DFT results

Crystal; Space group; Theory; Cell volume per atom [A^3/atom]
NaAg₂SbS₄; I4̄2m; WC; 25.1